Computed values

r2SCAN predicts that Ac4CdP4Te (P3m1) has an enthalpy of formation of -1.49 eV/atom.
r2SCAN+rVV10 predicts that RbNbSe2 (Pnma) has a magnetization M of 0.00 μB per atom.
r2SCAN gives a (0001)-oriented surface of Cu3As (P63/mmc) a surface energy γ of 0.86 J m-2.
r2SCAN+rVV10 predicts that LiAl5Sb4Te2 (Cm) has a magnetization M of 0.00 μB per atom.